Simulation summary

2H-GaP, substitutional Se on the Ga site (Se_Ga), 6.25% Se | PBEsol | total spin magnetic moment of the cell: 1 Bohr magnetons | maximum site-projected spin moment: 0.220 Bohr magnetons
Sn4GeS4Se in Cm, In substituting for Sn (site 1 of 4), 1 in 12 | PBEsol (remark: doubtful) | total spin magnetic moment of the cell: 0.063 Bohr magnetons | maximum site-projected spin moment: 0.011 Bohr magnetons
Ba₃InSe₄Cl in I4/mcm, #140, substitutional Sn on the In site (Sn_In), 1 in 4 | PBEsol (remark: doubtful: it relaxed to a cell whose proportions differ from the given one's by over 8%) | total spin magnetic moment of the cell: 0.505 Bohr magnetons | maximum site-projected spin moment: 0.092 Bohr magnetons
SiO₂ in P6₃22, #182, substitutional Nb on the Si site (Nb_Si), 1 in 12 | SCAN+rVV10 | total spin magnetic moment of the cell: 1 Bohr magnetons | maximum site-projected spin moment: 0.790 Bohr magnetons